{"compound": "La4SbSeS2", "space_group": "P2/m", "method": "r2SCAN+rVV10", "V/N [Å^3/atom]": 28.3}
{"compound": "Ti3NbAl2C2", "space_group": "P3m1", "method": "r2SCAN", "V/N [Å^3/atom]": 14.0}
{"compound": "RuRb5O4", "space_group": "P4/nmm, no. 129", "method": "r2SCAN+rVV10", "V/N [Å^3/atom]": 33.8}
{"compound": "La2Zn4Al3Ge", "space_group": "P-4m2", "method": "r2SCAN", "V/N [Å^3/atom]": 19.9}
{"compound": "CaAgNa2F6", "space_group": "P1, no. 1", "method": "r2SCAN", "V/N [Å^3/atom]": 14.5}
{"compound": "Ga5Ba3", "space_group": "Cmcm, no. 63", "method": "r2SCAN", "V/N [Å^3/atom]": 29.1}
{"compound": "PdCo3Ti4", "space_group": "R-3m, no. 166", "method": "r2SCAN", "V/N [Å^3/atom]": 14.1}
{"compound": "Au2NiBa6", "space_group": "Pnnm, no. 58", "method": "r2SCAN", "V/N [Å^3/atom]": 47.0}